Calculated properties

Calculations on a free-standing (001) slab of monoclinic (P21/c) ZrO2 with 4 cation layers (H2O coverage of 2 per 27 Å² on each side) with r2SCAN+rVV10 (remark: not checked against measurements; sensitive to the arrangement of H; the k-mesh can miss a band edge) yield an ionization energy averaged over both surfaces of 6.51 eV, a mean electron affinity of the two faces of 2.22 eV and a theoretical Eg (counting any surface states) of 4.28 eV.
Calculations on a freestanding (110)-oriented HfO2 thin film 8 cation layers thick, cut from the ferroelectric orthorhombic Pca2_1 phase (polar axis along c, each face with 1 extra O in peroxide form per 36 Å² surface cell) with one-shot HSE06 on r2SCAN+rVV10 orbitals and geometries (remark: this method missed its lab check; the k-mesh can miss a band edge) yield an ionization energy (IE) from the bulk VBM to the higher of the two faces' vacuum levels of 9.31 eV and an IP (bulk VBM, lower-vacuum-level side) of 7.48 eV.
With HSE06 on r2SCAN+rVV10 geometries, we obtain for a free-standing (110) slab of monoclinic (P21/c) Hf0.5Zr0.5O2 with 3 cation layers (Hf/Zr/Hf/Zr plane sequence, bare faces) (remark: not checked against measurements; it may have no barrier to the lower form; only metastable; the k-mesh can miss a band edge) an IP (surface with the higher vacuum level) of 6.08 eV, an IP (surface with the lower vacuum level) of 6.03 eV, an electron affinity of the surface with the higher vacuum level of 1.68 eV, an electron affinity (EA) on the lower-vacuum-level side of 1.62 eV and a theoretical Eg (counting any surface states) of 4.40 eV.